Calculated properties

r2SCAN predicts that NbW2Mo (Immm) has a cell volume per atom of 16.3 A^3/atom. the study of a defect (r2SCAN+rVV10, against HSE06's band edges) predicts that a H interstitial defect (Hᵢ) in ordered Sn₀.₇₅Ge₀.₂₅Te (R3m) has a formation energy of the defect with the Fermi level at mid-gap, under growth conditions that favour it of 1.48 eV. HSE06 gives kesterite Cu₂MgSnSe₄ a calculated smallest direct band-gap energy Eg,dir of 0.97 eV and a calculated fundamental gap including spin–orbit effects of 0.89 eV. PBEsol gives PbPa₁₅N₁₆ (Im-3m) a mass density of 13.57 g/cc, an energy above the lowest-energy combination of other phases of 127 meV/atom and a N(EF) of 0.60 per eV per atom.